DFT results

[RPBE//PBE0-D3(BJ)] the gas-phase reaction Al(CH3CH(CH2)CH3)2Cp → AlCp + CH3CH(CH3)CH2CH2CH(CH3)CH3 (remark: not checked against measurements): 298 K enthalpy of reaction = -9.1 kJ mol⁻¹
[rev-vdW-DF2//PBE0-D3(BJ)] gas-phase reaction Pt(CH3)2(CO)2 → Pt(CO)2 + C2H6 (remark: not checked against measurements): 298 K enthalpy of reaction = -12.0 kJ mol⁻¹